At the SevenNet-l3i5 (machine-learned potential) level, CoAl2Si (P63/mmc, #194) (remark: doubtful: the cell is unstable against strain in DFT) shows a polycrystalline shear modulus in the Voigt-Reuss-Hill approximation of 54.58 GPa, a Hill-averaged Young's modulus of 145.1 GPa, an elastic stiffness c11 of 245.5 GPa, an elastic stiffness c12 of 125.8 GPa, an elastic stiffness c13 of 81.80 GPa and an elastic stiffness c33 of 217.6 GPa.
At the PET-OMAD-S (machine-learned potential) level, La6Ge2SeS3 (C2) shows a K0 of 71 GPa.
At the r2SCAN meta-GGA level, K2AuAs (Cmcm, #63) shows a formation energy of -0.63 eV per atom.
According to HSE06 hybrid DFT, Zr2VSe3Te3 (P3m1, #156) (remark: doubtful: it includes the strain energy of another functional's geometry) has a formation energy of -1.12 eV per atom.
At the r2SCAN meta-GGA level, RbPBr6 (C2/m, #12) ((001) biaxial strain, ε = +1.5%) shows a theoretical bandgap of 0.62 eV.
At the PET-OMat-S (machine-learned potential) level, SrPb2Bi (P4/mmm, #123) ((110) biaxial strain, ε = -0.8%) shows an energy relative to the unstrained structure of 0.688 meV per atom and an average of the two in-plane principal stresses (tension taken as positive) of -0.428 GPa.
According to r2SCAN meta-GGA, RbYIn2F6 (R3, #146) (1.5 GPa) has a cell volume per atom of 19.4 Å³ per atom.
According to DFT (PBEsol), Li5CuO4 (C2/m) (-0.5% biaxial strain in the (100) plane) has an energy relative to the unstrained structure of 0.232 meV per atom and an average of the two in-plane principal stresses (tension taken as positive) of -0.801 GPa.
According to DFT-LDA, MgZrRuRh (P4mm) has a density of states within about 0.2 eV of the Fermi energy of 0.406 states/eV per atom and a mean Fermi velocity ⟨vF⟩ of 5.481 10⁵ m/s.
At the rSCAN level, Mn2CoGa (F-43m, #216) ((001) biaxial strain, ε = +3.6%) shows a density of states within about 0.2 eV of the Fermi energy of 0.292 states/eV per atom, a mean Fermi velocity ⟨vF⟩ of 5.683 10⁵ m/s, a DOS spin polarization near EF of 46.74 %, a largest local magnetic moment (spin contribution) of 3.614 μB, an energy relative to the unstrained structure of 8.254 meV per atom and an average of the two in-plane principal stresses (tension taken as positive) of 3.289 GPa.
At the HISS level, Ni2GeO4 (Fd-3m, #227) shows a minimum optical phonon frequency ω_min at the Γ point (imaginary modes negative) of 172.1 cm-1.
According to r2SCAN meta-GGA, Ga2BNP2 (Cm, #8) has a cell volume per atom of 14.2 Å³ per atom.
According to DFT (PBEsol), Ti2AlSi (P4/mmm, #123) has a formation energy of -0.55 eV per atom.
At the DFT (PBEsol) level, Li3Zn (P63/mmc, #194) shows a density of states within about 0.2 eV of the Fermi energy of 0.391 states/eV per atom.
At the r2SCAN meta-GGA level, Ag2TlBiCl6 (R3, #146) ((0001) biaxial strain, ε = +2%) (remark: without LO-TO splitting) shows a maximum zone-center phonon frequency (no LO-TO splitting) of 251 cm-1.
At the HSE06 hybrid DFT level, ScInGaAl (Pmmm, #47) shows a cell volume per atom of 19.0 Å³ per atom.
At the HSE03 level, chalcopyrite CuBSe2 (I-42d, #122) shows a theoretical minimum direct band gap of 2.209 eV.
According to r2SCAN meta-GGA, PbHg2ZnTeS3 (Pmm2, #25) has a mass per unit volume of 6.507 g cm⁻³, an avg. NN distance rNN of 2.521 Å, a cell parameter a of 4.276 Å, a b-axis length of 8.917 Å, a length of lattice vector c of 6.007 Å and an avg. distance from Te to its 4 NNs of 2.722 Å.
According to HSE06 hybrid DFT, ordered Al0.5Ga0.5 (R-3m, #166) has a density of states within about 0.2 eV of the Fermi energy of 0.336 states/eV per atom and a mean Fermi velocity ⟨vF⟩ of 16.16 10⁵ m/s.
According to HSE06 hybrid DFT, CsCl-type IrAl (-2.25% strain along [001], no Poisson relaxation) has a density of states within about 0.2 eV of the Fermi energy of 0.144 states/eV per atom, an energy relative to the unstrained structure of 10.20 meV per atom and a σ (uniaxial, tension positive) of -11.07 GPa.
According to PBEsol+DMFT, FeAs2 (Pnnm, #58) has a largest long-lived d-shell local moment in the paramagnetic state of 0.304 μB and a max. instantaneous d moment of 1.651 μB.
At the r2SCAN+D3(BJ) level, AuPSeS (P1) shows a me* of 0.34 m0.
At the r2SCAN+SOC level, Ba2Sr2Cd4Si3Ge (I4mm, #107) (constrained to the Ba2Sr2Mg4Si3Ge lattice) shows a density of states within about 0.4 eV of the Fermi energy of 0.165 states/eV per atom.
At the rSCAN level, Ca2ScRuO6 (Fm-3m) (remark: not the ground state) shows a magnetization M of 0.30 μB per atom.
At the LAK level, W3Ge2Si4 (C222) (remark: doubtful: the gap is so narrow that the bands may be crossed or inverted) shows a theoretical bandgap of 0.13 eV.
According to DFT (PBEsol), SrPb4S5 (Immm, #71) (remark: doubtful) has a static relative permittivity of 77.6.
At the r2SCAN meta-GGA level, Ba4H4At3Cl (I4mm, #107) shows a hole effective mass (harmonic mean over directions) of 0.731 m0, a frequency of the highest optical mode at Γ in the computed cell of 919.2 cm-1 and a ΔH_mix relative to BaHAt (P4/nmm) and BaHCl (P4/nmm) of 24.14 meV per atom.
At the BLYP+D3(BJ) level, CaBi2O6 (P-31m, #162) ((0001) biaxial strain, ε = -1%) shows a cell volume per atom of 15.2 Å³ per atom.
According to r2SCAN meta-GGA, PtPdSn (C2/m, #12) has an average of the 12 shortest interatomic distances from the Sn site of 2.936 Å.
According to DFT-LDA, Zn2SnSiN4 (I-4, #82) has a cell volume per atom of 11.4 Å³ per atom.
According to DFT (PBEsol), ordered Sr0.5Ca0.5Cd (Fm-3m, #225) (constrained to the SrCaAg2 lattice) has a density of states within about 0.2 eV of the Fermi energy of 0.647 states/eV per atom, a mean Fermi velocity ⟨vF⟩ of 5.695 10⁵ m/s, a free-carrier plasma energy averaged over all directions of 5.115 eV and a ⟨ρλ⟩ (orientational average) of 12.68 10⁻¹⁶ Ω m².
According to HSE06 hybrid DFT, Ba3NiO4 (R-3c) has a formation energy of -2.28 eV per atom.